formula  space group  case  functional  calculated electronic band gap [eV]
TiSiO4  Cmmm  +1.6% biaxial strain in the (010) plane  GW (G0W0@PBE)  2.7
Li4SrS2Br2  P4/mmm  -  PBE  2.7